Simulation summary

DFT (PBEsol) predicts that Bi substituting for As (site 2 of 3) in Ga5P2As3 [R3m] (1 in 12) has a lattice constant a of 3.963 Å, a lattice constant c of 48.49 Å, a mean distance from the doped site to its 4 nearest neighbours of 2.606 Å and a change in volume per atom of 1.778 %. PBE+D3(BJ) predicts that Se on the S site (SeS) in antimony sulfobromide [Pnma, no. 62] (1/8 substitution) has a lattice constant a of 8.202 Å, a lattice constant b of 3.937 Å, a lattice constant c of 9.787 Å, a mean distance from the doped site to its 3 nearest neighbours of 2.727 Å and a change in volume per atom of 1.102 %. DFT (PBE) gives Ag₂Zn [I4/mmm, no. 139] a lattice constant a of 2.970 Å and a lattice constant c of 11.39 Å. DFT (PBE) gives spinel copper cobalt sulfide a lattice constant a of 9.473 Å. Experiment gives it a = 9.477 Å (cubic). DFT (r2SCAN) gives bixbyite indium oxide [Ia-3, no. 206] a lattice constant a of 10.18 Å. As measured, In2O3 (Ia-3) has a = 10.117 Å (cubic bixbyite, single crystal, flux-grown). DFT (PBE) predicts that Ge on the Si site (GeSi) in CaF2-type nickel disilicide (1/16 substitution) has a lattice constant a of 5.464 Å, a mean distance from the doped site to its 4 nearest neighbours of 2.410 Å and a change in volume per atom of 1.124 %. DFT (PBE) gives Ti2HfCN2 [I4/mmm] a lattice constant a of 3.136 Å, a lattice constant c of 13.03 Å, a density of 8.146 g/cm³, a mean distance to the nearest neighbour of 2.124 Å and a shortest distance between two atoms of 2.081 Å. PBE+D3(BJ) predicts that Br on the Se site (BrSe) (next to 3 Sn) in SnZnSe₂ [R3m, no. 160] (1/14 substitution) has a lattice constant a of 4.000 Å, a lattice constant c of 23.51 Å, a mean distance from the doped site to its 3 nearest neighbours of 2.930 Å and a change in volume per atom of 1.080 %. DFT (PBEsol) predicts that ordered In₀.₄Ga₀.₄Al₀.₂P [Cm, no. 8] has a lattice constant a of 13.14 Å, a lattice constant b of 3.971 Å and a lattice constant c of 9.736 Å. DFT (PBEsol) predicts that ordered Ge₂.₅Si₀.₅N₄ [Pm, no. 6] has a lattice constant a of 7.973 Å, a lattice constant b of 3.054 Å, a lattice constant c of 7.989 Å and a β of the conventional cell of 119.9 °. PBE+D3(BJ) gives Br substituting for Te in Hf3Se4Te2 [P-3m1] (1 in 8) a lattice constant a of 3.748 Å, a lattice constant c of 18.82 Å, a mean distance from the doped site to its 3 nearest neighbours of 2.753 Å and a change in volume per atom of -0.565 %. DFT (PBEsol) predicts that Al on the Si site (AlSi) (next to 4 Pd, 4 Si and 3 Ti) in TiPdSi₂ [Pmn2₁, no. 31] (1/16 substitution) has a lattice constant a of 3.917 Å, a lattice constant b of 5.725 Å, a lattice constant c of 5.052 Å, a mean distance from the doped site to its 11 nearest neighbours of 2.698 Å and a change in volume per atom of 0.365 %.